We ran ωB97M-V//ωB97X-D3(BJ) on gaseous Ru(CO)4(PF3) (name: tetracarbonyl(trifluorophosphine)ruthenium) and found that its Ru 4d weight in the hole orbital created by vertical ionization is 45 %, its C 2p weight in the hole orbital created by vertical ionization is 20 %, its O 2p weight in the hole orbital created by vertical ionization is 15 %, its P 3s weight in the hole orbital created by vertical ionization is 7 % and its √⟨r²⟩ of the orbital emptied upon vertical ionization is 1.9 Å.
When gaseous Ru(CO)4(PH3) (name: tetracarbonyl(phosphine)ruthenium) is calculated with ωB97M-V//ωB97X-D3(BJ), the Ru 4d weight in the hole orbital created by vertical ionization is 47 %, the C 2p weight in the hole orbital created by vertical ionization is 19 %, the O 2p weight in the hole orbital created by vertical ionization is 15 %, the P 3p weight in the hole orbital created by vertical ionization is 9 % and the √⟨r²⟩ of the orbital emptied upon vertical ionization is 1.9 Å.
When gaseous RuH2Cl2 (name: dichlorodihydridoruthenium) is calculated with ωB97M-V//ωB97X-D3(BJ), the Ru 4d weight in the hole orbital created by vertical ionization is 98 % and the √⟨r²⟩ of the orbital emptied upon vertical ionization is 1.0 Å.
We ran ωB97M-V//ωB97X-D3(BJ) on gaseous Ru(EtCp)Et (name: ethyl(ethylcyclopentadienyl)ruthenium) and found that its Ru 4d weight in the hole orbital created by vertical ionization is 72 %, its C 2p weight in the hole orbital created by vertical ionization is 24 % and its √⟨r²⟩ of the orbital emptied upon vertical ionization is 1.5 Å.
We ran ωB97M-V//ωB97X-D3(BJ) on gaseous RuH (name: ruthenium monohydride) (remark: not a one-electron transition, so may not be a spectrum's first strong band) and found that its Ru 4d weight in the hole orbital created by vertical ionization is 100 % and its √⟨r²⟩ of the orbital emptied upon vertical ionization is 1.0 Å.
When gaseous Ru(OH)3 (name: trihydroxoruthenium) is calculated with ωB97M-V//ωB97X-D3(BJ), the Ru 4d weight in the hole orbital created by vertical ionization is 85 %, the O 2p weight in the hole orbital created by vertical ionization is 10 % and the √⟨r²⟩ of the orbital emptied upon vertical ionization is 1.2 Å.
When gaseous RuOCl2 (name: dichlorooxoruthenium) is calculated with ωB97M-V//ωB97X-D3(BJ) (remark: a ground state's spin is unsure), the Ru 4d weight in the hole orbital created by vertical ionization is 59 %, the Cl 3p weight in the hole orbital created by vertical ionization is 40 % and the √⟨r²⟩ of the orbital emptied upon vertical ionization is 1.6 Å.
When gaseous Ru(MeCp)2 (name: bis(methylcyclopentadienyl)ruthenium) is calculated with ωB97M-V//ωB97X-D3(BJ), the Ru 4d weight in the hole orbital created by vertical ionization is 85 %, the C 2p weight in the hole orbital created by vertical ionization is 13 % and the √⟨r²⟩ of the orbital emptied upon vertical ionization is 1.4 Å.
When gaseous RuBr3 (name: ruthenium tribromide) is calculated with ωB97M-V//ωB97X-D3(BJ), the Ru 4d weight in the hole orbital created by vertical ionization is 83 %, the Ru 5s weight in the hole orbital created by vertical ionization is 9 %, the Br 4p weight in the hole orbital created by vertical ionization is 8 % and the √⟨r²⟩ of the orbital emptied upon vertical ionization is 1.2 Å.
When gaseous RuH2(CO)4 (name: tetracarbonyldihydridoruthenium) is calculated with ωB97M-V//ωB97X-D3(BJ), the Ru 4d weight in the hole orbital created by vertical ionization is 77 %, the O 2p weight in the hole orbital created by vertical ionization is 11 %, the C 2p weight in the hole orbital created by vertical ionization is 7 % and the √⟨r²⟩ of the orbital emptied upon vertical ionization is 1.5 Å.
When gaseous Ru(PF3)2 (name: bis(trifluorophosphine)ruthenium) is calculated with ωB97M-V//ωB97X-D3(BJ) (remark: a ground state's spin is unsure), the Ru 4d weight in the hole orbital created by vertical ionization is 51 %, the P 3s weight in the hole orbital created by vertical ionization is 18 %, the P 3p weight in the hole orbital created by vertical ionization is 16 %, the F 2p weight in the hole orbital created by vertical ionization is 7 %, the fraction of the vertically ionized orbital outside the occupied free-atom shells is 7 % and the √⟨r²⟩ of the orbital emptied upon vertical ionization is 1.8 Å.
When gaseous Ru(PhEt)(C4H6) (name: (butadiene)(ethylbenzene)ruthenium) is calculated with ωB97M-V//ωB97X-D3(BJ), the Ru 4d weight in the hole orbital created by vertical ionization is 52 %, the C 2p weight in the hole orbital created by vertical ionization is 41 %, the H 1s weight in the hole orbital created by vertical ionization is 4 % and the √⟨r²⟩ of the orbital emptied upon vertical ionization is 1.8 Å.
We ran ωB97M-V//ωB97X-D3(BJ) on gaseous RuOF3 (name: trifluorooxoruthenium) and found that its Ru 4d weight in the hole orbital created by vertical ionization is 62 %, its F 2p weight in the hole orbital created by vertical ionization is 32 % and its √⟨r²⟩ of the orbital emptied upon vertical ionization is 1.3 Å.
When gaseous Ru(O2CH)2 (name: bis(formato)ruthenium) is calculated with ωB97M-V//ωB97X-D3(BJ), the Ru 4d weight in the hole orbital created by vertical ionization is 91 %, the C 2p weight in the hole orbital created by vertical ionization is 6 % and the √⟨r²⟩ of the orbital emptied upon vertical ionization is 1.2 Å.
We ran ωB97M-V//ωB97X-D3(BJ) on gaseous Ru(iPrCp)2 (name: bis(isopropylcyclopentadienyl)ruthenium) and found that its Ru 4d weight in the hole orbital created by vertical ionization is 85 %, its C 2p weight in the hole orbital created by vertical ionization is 14 % and its √⟨r²⟩ of the orbital emptied upon vertical ionization is 1.4 Å.
We ran ωB97M-V//ωB97X-D3(BJ) on gaseous Ru(CO)4(OH2) (name: aquatetracarbonylruthenium) and found that its Ru 4d weight in the hole orbital created by vertical ionization is 50 %, its C 2p weight in the hole orbital created by vertical ionization is 21 %, its O 2p weight in the hole orbital created by vertical ionization is 15 %, its C 2s weight in the hole orbital created by vertical ionization is 10 %, its fraction of the vertically ionized orbital outside the occupied free-atom shells is 5 % and its √⟨r²⟩ of the orbital emptied upon vertical ionization is 1.7 Å.
We ran ωB97M-V//ωB97X-D3(BJ) on gaseous Ru(NH2)3 (name: triamidoruthenium) and found that its Ru 4d weight in the hole orbital created by vertical ionization is 94 %, its H 1s weight in the hole orbital created by vertical ionization is 5 % and its √⟨r²⟩ of the orbital emptied upon vertical ionization is 1.1 Å.
We ran ωB97M-V//ωB97X-D3(BJ) on gaseous Ru(allyl)(CO)2 (name: (allyl)dicarbonylruthenium) and found that its Ru 4d weight in the hole orbital created by vertical ionization is 84 %, its O 2p weight in the hole orbital created by vertical ionization is 7 %, its C 2p weight in the hole orbital created by vertical ionization is 7 % and its √⟨r²⟩ of the orbital emptied upon vertical ionization is 1.4 Å.
We ran ωB97M-V//ωB97X-D3(BJ) on gaseous Ru(CO)4(NMe3) (name: tetracarbonyl(trimethylamine)ruthenium) and found that its Ru 4d weight in the hole orbital created by vertical ionization is 51 %, its C 2p weight in the hole orbital created by vertical ionization is 20 %, its O 2p weight in the hole orbital created by vertical ionization is 14 %, its C 2s weight in the hole orbital created by vertical ionization is 10 %, its fraction of the vertically ionized orbital outside the occupied free-atom shells is 5 % and its √⟨r²⟩ of the orbital emptied upon vertical ionization is 1.8 Å.
When gaseous Ru(acac) (name: (acetylacetonato)ruthenium) is calculated with ωB97M-V//ωB97X-D3(BJ) (remark: a ground state's spin is unsure), the Ru 4d weight in the hole orbital created by vertical ionization is 92 %, the O 2p weight in the hole orbital created by vertical ionization is 5 % and the √⟨r²⟩ of the orbital emptied upon vertical ionization is 1.2 Å.